Simulation summary

crystal, symmetry, functional, result
NaCo2(SeO4)2(OH)·H2O, #8, r2SCAN+U, distance to the next valence band of its spin 0.00 eV
SrAcCuO4, Cmcm, r2SCAN, distance to the next valence band of its spin 0.22 eV
MgCoSi2O6, #61, r2SCAN+U, distance to the next valence band of its spin 0.00 eV
FrFe2S3, Cmcm, r2SCAN+rVV10, distance to the next valence band of its spin 0.00 eV
Sr2La2MgMnO8, #123, r2SCAN+U, distance to the next valence band of its spin 0.00 eV
Ba2YPuO6, #12, r2SCAN, distance to the next valence band of its spin 0.04 eV
tetrahedral LiFeO2, -, r2SCAN+U, distance to the next valence band of its spin 0.01 eV
Sr2Fe2O5, #69, r2SCAN+U, distance to the next valence band of its spin 0.00 eV
Cs2Mo3O(PO4)(P2O7)2, P21/m, r2SCAN+U, distance to the next valence band of its spin 0.00 eV
Ba2CmWO6, C2/m, r2SCAN+U, distance to the next valence band of its spin 1.41 eV
C14H26Mo2N3NaO17, #1, r2SCAN+U+rVV10, distance to the next valence band of its spin 0.61 eV; distance to the valence top of the other spin 0.05 eV
SrFe2Cl8, #15, r2SCAN+U+rVV10, distance to the next valence band of its spin 0.00 eV
MnAl2TeO8, #65, r2SCAN+U, distance to the next valence band of its spin 0.38 eV
TlFe2S2, #63, r2SCAN, distance to the next valence band of its spin 0.58 eV
Tl2Cu2AuBr6, #2, r2SCAN+rVV10, distance to the next valence band of its spin 0.08 eV
Na2InPuBr6, #146, r2SCAN+rVV10, distance to the next valence band of its spin 0.09 eV; distance to the valence top of the other spin 0.44 eV
triclinic FeVO4, P-1, r2SCAN+U, distance to the next valence band of its spin 0.02 eV
Ba2YCr3O7, #47, r2SCAN+U, distance to the next valence band of its spin 0.35 eV
MgScVO4, #12, r2SCAN+U, distance to the next valence band of its spin 0.00 eV
Tl2CdFeCl6, #99, r2SCAN+U+rVV10, distance to the next valence band of its spin 0.31 eV
CaMnF6, #225, r2SCAN+U, distance to the next valence band of its spin 0.05 eV
NiTa2Te2O10, #2, r2SCAN+U, distance to the next valence band of its spin 0.05 eV
AcON, #12, r2SCAN, distance to the next valence band of its spin 0.14 eV
Ag2CuP2O7, #15, r2SCAN, distance to the next valence band of its spin 0.10 eV